crystal, symmetry, method, result
AgCrF6, P-1, r2SCAN+U, effective electron mass at 6° to the [10−1] direction 2.8 m0; effective electron mass at 22° to the b* axis 8.2 m0; electron effective mass along [1−11] 24 m0
BaCaZnP2, Cmc21, GW (G₀W₀@r2SCAN), calculated E_gap 1.43 eV
Rh2AgSn2, P4/mbm, r2SCAN, zz component of the Rh electric-field-gradient tensor in its principal axis system 1.71 ×10²¹ V/m²; electric field gradient asymmetry η at the rhodium nucleus 0.19; zz component of the Ag electric-field-gradient tensor in its principal axis system 8.35 ×10²¹ V/m²; electric field gradient asymmetry η at the silver nucleus 0.00; zz component of the Sn electric-field-gradient tensor in its principal axis system -14.2 ×10²¹ V/m²; electric field gradient asymmetry η at the tin nucleus 0.34
Au4ZnIn, "P21/m, monoclinic", r2SCAN, worst-axis ρ0λ 12.6 ×10⁻¹⁶ Ω m²
ScZrZn4, Immm, r2SCAN, partial DOS of Sc 3d states at EF per eV and Sc atom 1.21; partial DOS of Zr 4d states at EF per eV and Zr atom 1.66; partial DOS of Zn 3d states at EF per eV and Zn atom 0.020
FeRh2Ir, I-4m2, r2SCAN, worst-axis ρ0λ 17.1 ×10⁻¹⁶ Ω m²
U2Co3Ge, "P63/mmc, hexagonal", r2SCAN, interband ε2 at 3 eV 22; interband ε2 at 5 eV 11
Zr3InB, "Pm-3m, cubic", r2SCAN, n(Zr 4d) per atom summed over filled states 2.9; DOS-weighted average of E − EF over occupied Zr 4d states -1.99 eV; n(In 5s) per atom summed over filled states 1.2; DOS-weighted average of E − EF over occupied In 5s states -5.94 eV; n(In 5p) per atom summed over filled states 2.6; DOS-weighted average of E − EF over occupied In 5p states -1.98 eV
Y2W2Si2C, C2/m, r2SCAN, unscreened plasma energy of the conduction electrons 2.63 eV; lowest of the three principal unscreened plasma energies 2.44 eV; position of the lowest plasmon resonance 18.13 eV; solar absorptance of an opaque sample 49 %; daylight transmission at 10 nm thickness 26 %; hyperbolic window width 0.00 eV
ThB4O8, "C2/c, monoclinic", r2SCAN, B–O nearest-neighbor distance 1.44 angstrom; Th–O nearest-neighbor distance 2.39 angstrom
In5Ga2, P-1, r2SCAN, second-order elastic constant C45 0.1 GPa; second-order elastic constant C46 0.3 GPa; second-order elastic constant C56 -0.9 GPa
Hf3ZrO, "Cm, monoclinic", r2SCAN, E_f -1.14 eV per atom
La4OsRhCl2, "P2/m, monoclinic", r2SCAN+rVV10, n(La 5d) per atom summed over filled states 2.0; DOS-weighted average of E − EF over occupied La 5d states -2.10 eV; n(La 4f) per atom summed over filled states 0.2; DOS-weighted average of E − EF over occupied La 4f states -1.94 eV; n(Os 5d) per atom summed over filled states 7.1; DOS-weighted average of E − EF over occupied Os 5d states -1.82 eV
Ga3Cm(BO3)4, "R32, rhombohedral", r2SCAN, net magnetisation 7 μB per formula unit; spontaneous magnetization 0.42 T
Sc2MgHfAs4, P2/m, r2SCAN, unscreened plasma energy of the conduction electrons 2.18 eV; lowest of the three principal unscreened plasma energies 2.12 eV; position of the lowest plasmon resonance 17.69 eV; solar absorptance of an opaque sample 57 %; daylight transmission at 10 nm thickness 28 %; hyperbolic window width 0.00 eV
Na3UV2S6, C2/m, HSE06, calculated E_gap 1.43 eV